{"compound": "ordered CdSn₀.₅Si₀.₅O₃", "space_group": "R3", "method": "AM05", "calculated minimum direct band gap [eV]": 1.672}
{"compound": "ordered WSe₁.₅S₀.₅", "system": "isolated sheet", "method": "HSE06@PBE", "calculated minimum direct band gap [eV]": 2.080}